Computed values

SCAN predicts that antifluorite dirubidium selenide (P = 1 GPa) has a theoretical min. direct gap of 2.636 eV.